Calculated properties

Crystal & Symmetry & Case & Theory & Remark & Result \\
\hline
monoclinic TlLiBr2Cl2 & P2_1/m, no. 11 & 2/2 superlattice & rev-vdW-DF2 & - & hole eff. mass (directional harmonic avg.) 1.023 m₀; isotropic shear modulus μ (Hill approximation) 8.87 GPa; aggregate Young's modulus Y (VRH) 22.77 GPa; ν_VRH 0.283 \\
triclinic AuAgLa2O4 & P-1, no. 2 & 1/1 superlattice & r2SCAN meta-GGA & - & hole eff. mass (directional harmonic avg.) 0.851 m₀ \\
orthorhombic CuBSeS & I2_12_12_1, no. 24 & 1/1 superlattice & DFT (PBEsol) & - & hole eff. mass (directional harmonic avg.) 0.615 m₀; isotropic shear modulus μ (Hill approximation) 57.16 GPa; aggregate Young's modulus Y (VRH) 146.7 GPa; highest Γ-point phonon frequency of the simulation cell 638.0 cm⁻¹; median energy of optical excitations 4.829 eV; ν_VRH 0.283 \\
monoclinic SrSbO2Br & P2_1/m, no. 11 & - & DFT (PBEsol) & - & hole eff. mass (directional harmonic avg.) 1.016 m₀ \\
trigonal AlNaTe2 & P-3m1, no. 164 & - & vdW-DF2 & - & hole eff. mass (directional harmonic avg.) 0.423 m₀ \\
chalcopyrite CdSiAs2 & - & - & DFT (PBEsol) & - & hole eff. mass (directional harmonic avg.) 0.103 m₀ \\
triclinic AgLi3H4Se2S2 & P1, no. 1 & 1/1 superlattice & optB88-vdW & - & hole eff. mass (directional harmonic avg.) 0.864 m₀ \\
rhombohedral AlRbAsH & R3m, no. 160 & - & r2SCAN meta-GGA & doubtful & hole eff. mass (directional harmonic avg.) 0.489 m₀ \\
monoclinic NbMgCaN3 & C2, no. 5 & - & DFT (PBEsol) & - & hole eff. mass (directional harmonic avg.) 0.594 m₀ \\
α-GaAgO2 & - & - & HSE06 hybrid DFT & doubtful & hole eff. mass (directional harmonic avg.) 0.691 m₀ \\
monoclinic Y2SrSe4 & P2/m, no. 10 & - & DFT (PBEsol) & - & hole eff. mass (directional harmonic avg.) 0.462 m₀ \\
orthorhombic SnMg2GeO6 & Amm2, no. 38 & 2/2 superlattice & DFT (PBEsol) & doubtful & hole eff. mass (directional harmonic avg.) 2.115 m₀ \\
Ag2ZnGeTe4 & I-4 & - & r2SCAN meta-GGA & - & hole eff. mass (directional harmonic avg.) 0.122 m₀ \\
monoclinic AlKSb & C2/m, no. 12 & - & SG4 & - & hole eff. mass (directional harmonic avg.) 0.417 m₀ \\
trigonal ZnMnSr2O2S2 & P3m1, no. 156 & - & LDA+U & - & hole eff. mass (directional harmonic avg.) 0.630 m₀; maximum atom-resolved spin moment 4.370 Bohr magnetons \\
cubic BiZnSrNa & F-43m, no. 216 & - & WC & doubtful: the gap is so narrow that the bands may be inverted & hole eff. mass (directional harmonic avg.) 0.205 m₀ \\
hexagonal MgSnSeTe & P6_3mc, no. 186 & - & GLLB-SC & - & hole eff. mass (directional harmonic avg.) 0.515 m₀ \\
monoclinic AuCsCl4 & C2/c, no. 15 & - & DFT (PBEsol) & doubtful: two programs disagree under PBEsol & hole eff. mass (directional harmonic avg.) 1.930 m₀ \\
rutile SnO2 & P42/mnm & - & DFT (PBEsol) & - & hole eff. mass (directional harmonic avg.) 1.393 m₀ \\
orthorhombic CdMgRbCsSb2 & Pmm2, no. 25 & 1/1 superlattice & HSE06 hybrid DFT & - & hole eff. mass (directional harmonic avg.) 0.400 m₀; isotropic shear modulus μ (Hill approximation) 11.89 GPa; aggregate Young's modulus Y (VRH) 29.36 GPa; highest Γ-point phonon frequency of the simulation cell 229.3 cm⁻¹; ν_VRH 0.234; isotropic aggregate VP 2.724 km/s \\
tetragonal IrCoNb2Si2 & P-4m2, no. 115 & 1/1 superlattice & DFT (PBEsol) & - & hole eff. mass (directional harmonic avg.) 0.293 m₀; isotropic shear modulus μ (Hill approximation) 99.05 GPa; aggregate Young's modulus Y (VRH) 257.3 GPa; ν_VRH 0.299; isotropic aggregate VP 6.310 km/s; polycrystalline shear wave velocity 3.380 km/s \\
monoclinic Al2SeSCl2 & Pm, no. 6 & - & r2SCAN+D3(BJ) & doubtful & hole eff. mass (directional harmonic avg.) 0.894 m₀ \\
tetragonal SrSe2Te & P-42_1m, no. 113 & - & DFT (PBEsol) & - & hole eff. mass (directional harmonic avg.) 0.266 m₀ \\
trigonal AlCsAsH & P3m1, no. 156 & - & DFT-LDA & - & hole eff. mass (directional harmonic avg.) 0.913 m₀; isotropic shear modulus μ (Hill approximation) 23.25 GPa; aggregate Young's modulus Y (VRH) 58.22 GPa; single-crystal elastic constant C11 87.85 GPa; single-crystal elastic constant C12 26.30 GPa; single-crystal elastic constant C13 22.57 GPa \\